formula	space group	case	method	remark	density of states within about 0.4 eV of the Fermi energy [states/eV per atom]
Hf2MoPd	Fm-3m	-	r2SCAN+SOC	-	0.465
hexagonal Y2NbIr3	P63/mmc, hexagonal	hafnium replacing niobium, 1/6 substitution	DFT (r2SCAN)	-	0.616
Cr3Ge	Pm-3n	-	SCAN	-	0.723
monoclinic SrPdPO5	C2/c, monoclinic	silver replacing palladium, 1/4 substitution	vdW-DF-C09	doubtful: a missing or small moment may come from starting with too little spin, or none	0.304